First-principles data

Q: What does hybrid DFT (HSE06) give for the TiNb (110) surface (I4/mmm) (8.2 Å film)?
A: The WF is 3.41 eV.